Computed values

[LAK] Hf1 Mo1 Si1 (space group No. 62) (remark: doubtful: it includes the strain energy of another functional's geometry): formation energy = -0.7 eV per atom
[PBEsol] AgInSn (space group F-43m): crystallographic density D_x = 7.454 g cm⁻³, nearest-neighbor distance averaged over all atoms = 2.912 Å, cell length a = 6.726 Å, mean Ag-site bond distance (CN = 4) = 2.912 Å
[PET-OMat-S (machine-learned potential)] Ru6Ge2Si (space group P-6): G_Hill = 61.73 GPa, aggregate Young's modulus Y (VRH) = 169.0 GPa, c11 = 272.1 GPa, c12 = 210.5 GPa, c13 = 160.3 GPa, c33 = 323.7 GPa
[rev-vdW-DF2] 1T-TiS2 (space group P-3m1), +2% biaxial strain in the (0001) plane: lowest zone-centre optic mode frequency (negative when imaginary) = 130.8 cm⁻¹
[PBE] Co7 Ge6 Zr4 (space group No. 229), -0.5% axial strain in the [110] direction: DOS near E_F (about ±0.4 eV) = 0.544 states/eV per atom, strain energy = 0.314 meV atom⁻¹, applied uniaxial stress (σ > 0 for tension) = -1.339 GPa
[PET-OMat-S+D3(BJ) (machine-learned potential)] Al1 In2 N3 (space group No. 164): volume = 11 Å³ per atom
[PBEsol] CsGaRe2O6 (space group P4/mmm): volume = 13 Å³ per atom
[r²SCAN] chalcopyrite CuGaSe2, -1.2% biaxial strain parallel to (001): out-of-plane strain ε_⊥ for the (001) orientation = 1.389 %
[PET-MAD-S 1.6 (machine-learned potential)] Al2 N7 Y5 (space group No. 166): lowest zone-centre optic mode frequency (negative when imaginary) = -186.4 cm⁻¹
[PET-MAD-S 1.6 (machine-learned potential)] ordered Ge0.75Sn0.25 (space group No. 115): c44 = 35.58 GPa, Poisson's ratio (Voigt–Reuss–Hill average) = 0.275, empirical-model Hv = 4.337 GPa, v_L (polycrystal) = 4.149 km/s, polycrystalline shear wave velocity = 2.312 km/s, Debye temperature derived from elastic moduli = 258.7 K
[PW91] Si1 Ti1 (space group No. 119): DOS near E_F (about ±0.2 eV) = 0.402 states/eV per atom, Fermi-surface average of v_F = 3.829 10⁵ m/s
[PBE] Al2 Hg1 S4 (space group No. 111): calculated minimum vertical band gap = 1.565 eV
[PBEsol] Hf3 N5 V2 (space group No. 166), +3% biaxial strain parallel to (0001): out-of-plane strain ε_⊥ for the (0001) orientation = -2.538 %
[GW (G0W0@PBE)] AlSb (space group F-43m): calculated band gap = 1.8 eV [measured: band gap = 1.65 eV (indirect)]
[EAM (force field)] hcp Ag (space group No. 194): bulk modulus = 105 GPa [measured: Ag (fcc, Fm-3m): bulk modulus = 100.7 GPa]
[LDA] Al1 Co2 Mo1 (space group No. 225), -3% axial strain in the [001] direction: total magnetic moment per atom = 0.4 μ_B/atom